With DFT-r2SCAN, we obtain for Al2AsP [I-42d] a largest Pockels coefficient of 1.03 pm/V, a largest n3r of 22.5 pm/V and a largest n3r over the permittivity along the field of 2.28 pm/V.
With r2SCAN and r2SCAN+rVV10, we obtain for Al2BiP [I-42d] a largest Pockels coefficient of 0.95 pm/V, a largest n3r of 33.2 pm/V and a largest n3r over the permittivity along the field of 2.61 pm/V.